DFT results

Calculations on the dissociation of Zn(C2H5)2* into Zn(C2H5)* and C2H5* on the Ir(111) surface precovered with C2H5 at 4.8 nm⁻² (1.03 nm² cell) with harmonic transition-state theory on optB88-vdW//rev-vdW-DF2 (remark: the same calculation in rev-vdW-DF2 missed its lab check on clean surfaces' barriers; it may split as it lands; may be too fast, as any rise to the separated fragments isn't counted) yield a log₁₀ of the forward rate constant kf (s⁻¹) at 200 °C of 11.4, a log₁₀ of the forward rate constant kf (s⁻¹) at 300 °C of 11.6 and a log₁₀ of the forward rate constant kf (s⁻¹) at 400 °C of 11.7.

With harmonic transition-state theory on rev-vdW-DF2, we obtain for the reaction CH3NH* → CH2NH* + H* on Al/Cu-terminated η2-CuAl(001) (axes b < c < a) (remark: this method missed its lab check on barriers; the saddle is mainly another motion than the bond's breaking) a log₁₀ of the forward rate constant kf (s⁻¹) at 200 °C of 1.3, a log₁₀ of the forward rate constant kf (s⁻¹) at 300 °C of 3.4, a log₁₀ of the forward rate constant kf (s⁻¹) at 400 °C of 4.8 and a log₁₀(k_−1/s⁻¹), reverse step, per site with θ = 1 for each reacting adsorbate, T = 300 °C of 5.5.

Calculations on the surface reaction CHOH_ads → COH_ads + H_ads on tetragonal MoSi2(110) terminated by both Mo and Si atoms with harmonic transition-state theory on rev-vdW-DF2 (remark: this method missed its lab check on barriers) yield a log₁₀ of the forward rate constant kf (s⁻¹) at 200 °C of 11.4, a log₁₀ of the forward rate constant kf (s⁻¹) at 300 °C of 11.8, a log₁₀ of the forward rate constant kf (s⁻¹) at 400 °C of 12.1 and a log₁₀(k_−1/s⁻¹), reverse step, per site with θ = 1 for each reacting adsorbate, T = 300 °C of 6.3.

With harmonic transition-state theory on rev-vdW-DF2, we obtain for the reaction Co(tmeda)Cl2* → Co(tmeda)Cl* + Cl* on Co/Si-terminated CoSi(100) precovered with 14.1 Si per nm² (1.56 nm² cell, tmeda: tetramethylethylenediamine) (remark: this method missed its lab check on clean surfaces' barriers; the surface itself rearranges; an adsorbed state may be short-lived; may be too fast, as any rise to the separated fragments isn't counted) a log₁₀ of the forward rate constant kf (s⁻¹) at 200 °C of 11.5, a log₁₀ of the forward rate constant kf (s⁻¹) at 300 °C of 11.8 and a log₁₀ of the forward rate constant kf (s⁻¹) at 400 °C of 12.0.

Calculations on the reaction SiH3CH3* → CH3* + SiH3* on Si-terminated MnP-type RhSi(011) (axes b < a < c) precovered with 10.1 F per nm² (1.58 nm² cell) with harmonic transition-state theory on optB88-vdW//rev-vdW-DF2 (remark: the same calculation in rev-vdW-DF2 missed its lab check on clean surfaces' barriers; the surface itself rearranges; the layer rearranges into a lower form than its reference; the layer has a lower arrangement that the search missed; the saddle has no imaginary mode on a rigid slab; counts from the reactant's rearranged layer; the top may be too high, as its layer is in a higher form than the reactant's; may include a further rebuilding of the surface) yield a log₁₀ of the forward rate constant kf (s⁻¹) at 200 °C of -7.0, a log₁₀ of the forward rate constant kf (s⁻¹) at 300 °C of -3.7 and a log₁₀ of the forward rate constant kf (s⁻¹) at 400 °C of -1.5.

With harmonic transition-state theory on r²SCAN+rVV10//rev-vdW-DF2, we obtain for the reaction Ta((CH3)3CN)* → Ta* + (CH3)3CN* on Al-terminated Al3Ta(110) precovered with 17.2 Al per nm² (1.4 nm² cell) (remark: the same calculation in rev-vdW-DF2 missed its lab check on clean surfaces' barriers; the surface itself rearranges; the layer rearranges into a higher form than its reference, and a lower one may exist; an adsorbed state may be short-lived; the barrier may be far too high, as the path may not begin at the reactant's lowest pose; a lower path, on which other bonds change too, may exist; only an estimate, as no saddle converged) a log₁₀ of the forward rate constant kf (s⁻¹) at 200 °C of -10.6, a log₁₀ of the forward rate constant kf (s⁻¹) at 300 °C of -6.4 and a log₁₀ of the forward rate constant kf (s⁻¹) at 400 °C of -3.3.

Calculations on the surface reaction Al(C2H5)Cl* → Al(C2H5)* + Cl* on aluminum-terminated D023-ZrAl3(110) with harmonic transition-state theory on r²SCAN+rVV10//rev-vdW-DF2 (remark: the same calculation in rev-vdW-DF2 missed its lab check on barriers) yield a log₁₀ of the forward rate constant kf (s⁻¹) at 200 °C of 11.0, a log₁₀ of the forward rate constant kf (s⁻¹) at 300 °C of 11.3, a log₁₀ of the forward rate constant kf (s⁻¹) at 400 °C of 11.5 and a log₁₀(k_−1/s⁻¹), reverse step, per site with θ = 1 for each reacting adsorbate, T = 300 °C of 10.4.

Calculations on the reaction Rh(EtCp)(cod)* + O* → Rh(EtCp)* + cyclo[CH(O)CH2CH2CHCHCH2CH2CH]* on Rh(111) precovered with 7.6 O per nm² (1.57 nm² cell, cod: 1,5-cyclooctadiene) with harmonic transition-state theory on optB88-vdW//rev-vdW-DF2 (remark: the same calculation in rev-vdW-DF2 missed its lab check on clean surfaces' barriers; includes a transfer of charge that depends on the cell, and is probably overstated; the layer has a lower arrangement that the search missed; the barrier may be too high, as the path starts above the reactants' lowest state; the layer rearranges into a higher form than its reference, and a lower one may exist; the search may have missed a lower arrangement of the layer; only an estimate, as no saddle converged; may be too fast, as any rise to the separated fragments isn't counted) yield a log10 of the forward reaction rate per site in s⁻¹ at unit coverages and 200 °C of -12.2, a log10 of the forward reaction rate per site in s⁻¹ at unit coverages and 300 °C of -7.9 and a log10 of the forward reaction rate per site in s⁻¹ at unit coverages and 400 °C of -4.8.

With harmonic transition-state theory on r²SCAN+rVV10//rev-vdW-DF2, we obtain for the dissociation Al(C2H5)(acac)* → Al(C2H5)* + acac* on the Al/Ru-terminated RuAl(110) surface (acac: acetylacetonate) (remark: the same calculation in rev-vdW-DF2 missed its lab check on barriers; DFT didn't follow the whole path; the slab's lower magnetic state isn't used) a log₁₀ of the forward rate constant kf (s⁻¹) at 200 °C of 3.3, a log₁₀ of the forward rate constant kf (s⁻¹) at 300 °C of 5.2, a log₁₀ of the forward rate constant kf (s⁻¹) at 400 °C of 6.6 and a log₁₀(k_−1/s⁻¹), reverse step, per site with θ = 1 for each reacting adsorbate, T = 300 °C of 10.1.

Calculations on HCOOH(ads) → HCOO(ads) + H(ads) on Mo(321) at a CO precoverage of 9.0 nm⁻² (1.11 nm² cell) with harmonic transition-state theory on RPBE//rev-vdW-DF2 (remark: the surface itself rearranges; the layer has a lower arrangement that the search missed; the search may have missed a lower arrangement of the layer) yield a log₁₀ of the forward rate constant kf (s⁻¹) at 200 °C of 3.1, a log₁₀ of the forward rate constant kf (s⁻¹) at 300 °C of 4.9 and a log₁₀ of the forward rate constant kf (s⁻¹) at 400 °C of 6.1.

With harmonic transition-state theory on r²SCAN+rVV10//rev-vdW-DF2, we obtain for the surface reaction SiHI2(a) → SiI2(a) + H(a) on the Si termination of Mo3Si(110) in the presence of 11.8 preadsorbed Si atoms per nm² (1.35 nm² cell) (remark: the same calculation in rev-vdW-DF2 missed its lab check on clean surfaces' barriers) a log₁₀ of the forward rate constant kf (s⁻¹) at 200 °C of 3.6, a log₁₀ of the forward rate constant kf (s⁻¹) at 300 °C of 5.2 and a log₁₀ of the forward rate constant kf (s⁻¹) at 400 °C of 6.3.

Calculations on COH* → OH* + C* on Hf/N-terminated HfN(100) with harmonic transition-state theory on rev-vdW-DF2 (remark: this method missed its lab check on barriers) yield a log₁₀ of the forward rate constant kf (s⁻¹) at 200 °C of 12.4, a log₁₀ of the forward rate constant kf (s⁻¹) at 300 °C of 12.5, a log₁₀ of the forward rate constant kf (s⁻¹) at 400 °C of 12.6 and a log₁₀(k_−1/s⁻¹), reverse step, per site with θ = 1 for each reacting adsorbate, T = 300 °C of -4.3.

Calculations on the reaction AlH3(N(CH3)3)* → AlH3* + N(CH3)3* on Al-terminated γ-TiAl(110) precovered with 8.8 CH3 per nm² (1.37 nm² cell) with harmonic transition-state theory on RPBE//rev-vdW-DF2 (remark: the surface itself rearranges; the layer rearranges into a lower form than its reference; it may split as it lands; counts from the reactant's rearranged layer; the search may have missed a lower arrangement of the layer; may include a further rebuilding of the surface; the layer is metastable; only an estimate, as no saddle converged; may be too fast, as any rise to the separated fragments isn't counted) yield a log₁₀ of the forward rate constant kf (s⁻¹) at 200 °C of 13.0, a log₁₀ of the forward rate constant kf (s⁻¹) at 300 °C of 13.1 and a log₁₀ of the forward rate constant kf (s⁻¹) at 400 °C of 13.1.

With harmonic transition-state theory on rev-vdW-DF2, we obtain for CH3CH(CH3)OH* → CH3CH(CH2)OH* + H*, Ru(0001), 3.1 Me-amd nm⁻² precoverage (1.59 nm² cell, Me-amd: N,N'-dimethylacetamidinate) (remark: this method missed its lab check on clean surfaces' barriers; the barrier may be too high, as the path starts above the reactants' lowest state; may be too fast, as any rise to the separated fragments isn't counted) a log₁₀ of the forward rate constant kf (s⁻¹) at 200 °C of -1.2, a log₁₀ of the forward rate constant kf (s⁻¹) at 300 °C of 0.8, a log₁₀ of the forward rate constant kf (s⁻¹) at 400 °C of 2.3 and a log10(sr) at 300 °C, with sr the reactive sticking coefficient without blocking by the layer of -11.9.

Calculations on the reaction Ti(N(CH3)2)3(Cp)* → Ti(N(CH3)2)3* + (Cp)* on Si-terminated C54-TiSi2(111) precovered with 8.8 Cl per nm² (1.82 nm² cell) with harmonic transition-state theory on optB88-vdW//rev-vdW-DF2 (remark: the same calculation in rev-vdW-DF2 missed its lab check on clean surfaces' barriers; the surface itself rearranges; the layer rearranges into a lower form than its reference; an adsorbed state may be short-lived; counts from the reactant's rearranged layer; may include a further rebuilding of the surface; a lower path may have been missed; may be too fast, as any rise to the separated fragments isn't counted) yield a log₁₀ of the forward rate constant kf (s⁻¹) at 200 °C of -3.3, a log₁₀ of the forward rate constant kf (s⁻¹) at 300 °C of -0.3 and a log₁₀ of the forward rate constant kf (s⁻¹) at 400 °C of 1.7.

With harmonic transition-state theory on r²SCAN+rVV10//rev-vdW-DF2, we obtain for the reaction Cu(hfac)(cod)* + O* → Cu(cyclo[CH2CH2CHCHCH2CHCHCH])(hfac)* + OH* on Cu(111) (cod: 1,5-cyclooctadiene, hfac: hexafluoroacetylacetonate) (remark: the same calculation in rev-vdW-DF2 missed its lab check on barriers; a lower minimum lies just before the saddle) a log10 of the forward reaction rate per site in s⁻¹ at unit coverages and 200 °C of 9.5, a log10 of the forward reaction rate per site in s⁻¹ at unit coverages and 300 °C of 10.0 and a log10 of the forward reaction rate per site in s⁻¹ at unit coverages and 400 °C of 10.5.

With harmonic transition-state theory on rev-vdW-DF2, we obtain for the reaction SiF3I* → SiF2I* + F* on Co/Si-terminated CoSi2(110) (remark: this method missed its lab check on barriers; the path may rise further; only an estimate, as no saddle converged) a log₁₀ of the forward rate constant kf (s⁻¹) at 200 °C of 8.9, a log₁₀ of the forward rate constant kf (s⁻¹) at 300 °C of 9.5, a log₁₀ of the forward rate constant kf (s⁻¹) at 400 °C of 9.9, a log₁₀(k_−1/s⁻¹), reverse step, per site with θ = 1 for each reacting adsorbate, T = 300 °C of 2.0 and a log₁₀ of the surface reaction probability per collision from the gas phase at 300 °C of -2.7.

With harmonic transition-state theory on r²SCAN+rVV10//rev-vdW-DF2, we obtain for the reaction CH2CH(CH2)NC(CH2)NC(CH2)CH2* → CH2C(CH2)NC(CH2)N* + CH2CHCH2* on Ni/Si-terminated NiSi(010) (axes b < a < c) (remark: the same calculation in rev-vdW-DF2 missed its lab check on barriers) a log₁₀ of the forward rate constant kf (s⁻¹) at 200 °C of 3.4, a log₁₀ of the forward rate constant kf (s⁻¹) at 300 °C of 5.2 and a log₁₀ of the forward rate constant kf (s⁻¹) at 400 °C of 6.5.

With harmonic transition-state theory on r²SCAN+rVV10//rev-vdW-DF2, we obtain for the reaction Cu(dmap)2* → Cu(dmap)* + dmap* on Al-terminated θ-CuAl2(001) (dmap: 1-dimethylamino-2-propoxide) (remark: the same calculation in rev-vdW-DF2 missed its lab check on barriers; a bond is so stretched that an adsorbate may be little more than its pieces) a log₁₀ of the forward rate constant kf (s⁻¹) at 200 °C of 10.1, a log₁₀ of the forward rate constant kf (s⁻¹) at 300 °C of 10.5 and a log₁₀ of the forward rate constant kf (s⁻¹) at 400 °C of 10.8.

With harmonic transition-state theory on rev-vdW-DF2, we obtain for the elementary step SiHCl3(ads) → SiCl3(ads) + H(ads) on Ni-terminated δ-Ni2Si(100) (cell axes b < a < c) at Ni precoverage of 22.9 nm⁻² (1.05 nm² cell) (remark: this method missed its lab check on clean surfaces' barriers; an adsorbed state may be short-lived; it may split as it lands; the saddle is mainly another motion than the bond's breaking; may be too fast, as any rise to the separated fragments isn't counted) a log₁₀ of the forward rate constant kf (s⁻¹) at 200 °C of 12.4, a log₁₀ of the forward rate constant kf (s⁻¹) at 300 °C of 12.4 and a log₁₀ of the forward rate constant kf (s⁻¹) at 400 °C of 12.4.

Calculations on the decomposition of chemisorbed or physisorbed SiHCl3 to surface-bound SiCl3 and H on Si/Ti-terminated Ti5Si3(0001) with harmonic transition-state theory on rev-vdW-DF2 (remark: this method missed its lab check on barriers; the program warned about an electronic state; it probably has a faster way to split) yield a log₁₀ of the forward rate constant kf (s⁻¹) at 200 °C of 9.7, a log₁₀ of the forward rate constant kf (s⁻¹) at 300 °C of 10.2, a log₁₀ of the forward rate constant kf (s⁻¹) at 400 °C of 10.6, a log₁₀(k_−1/s⁻¹), reverse step, per site with θ = 1 for each reacting adsorbate, T = 300 °C of -2.1 and a log₁₀ of the surface reaction probability per collision from the gas phase at 300 °C of 0.0.

Calculations on the decomposition of chemisorbed or physisorbed CH3CHCH3 to surface-bound CH3CHCH2 and H on N/Ti-terminated TiN(100) with harmonic transition-state theory on RPBE//rev-vdW-DF2 yield a log₁₀ of the forward rate constant kf (s⁻¹) at 200 °C of 0.9, a log₁₀ of the forward rate constant kf (s⁻¹) at 300 °C of 3.1, a log₁₀ of the forward rate constant kf (s⁻¹) at 400 °C of 4.6 and a log₁₀(k_−1/s⁻¹), reverse step, per site with θ = 1 for each reacting adsorbate, T = 300 °C of 7.9.

With harmonic transition-state theory on optB88-vdW//rev-vdW-DF2, we obtain for the elementary step Pt(CH2CHCH2)2* → Pt(CH2CHCH2)(CH2CHCH)* + H* on the Si-precovered (15.8 per nm²) Si-terminated PtSi(011) surface, axes b < a < c (1.58 nm² cell) (remark: the same calculation in rev-vdW-DF2 missed its lab check on clean surfaces' barriers; the surface itself rearranges; the layer rearranges into a higher form than its reference, and a lower one may exist; the search may have missed a lower arrangement of the layer; may be too fast, as any rise to the separated fragments isn't counted) a log₁₀ of the forward rate constant kf (s⁻¹) at 200 °C of -0.2, a log₁₀ of the forward rate constant kf (s⁻¹) at 300 °C of 2.1, a log₁₀ of the forward rate constant kf (s⁻¹) at 400 °C of 3.7 and a log₁₀ of the surface reaction probability per collision from the gas phase at 300 °C of 0.0.

Calculations on the reaction TiCpCl3* → Ti(cyclo[CCHCHCHCH])Cl3* + H* on Al-terminated Al3Ti(110) precovered with 17.1 H per nm² (1.4 nm² cell) with harmonic transition-state theory on r²SCAN+rVV10//rev-vdW-DF2 (remark: the same calculation in rev-vdW-DF2 missed its lab check on clean surfaces' barriers; the layer rearranges into a higher form than its reference, and a lower one may exist; the surface itself rearranges; the search may have missed a lower arrangement of the layer; may be too fast, as any rise to the separated fragments isn't counted) yield a log₁₀ of the forward rate constant kf (s⁻¹) at 200 °C of -0.4, a log₁₀ of the forward rate constant kf (s⁻¹) at 300 °C of 1.9 and a log₁₀ of the forward rate constant kf (s⁻¹) at 400 °C of 3.6.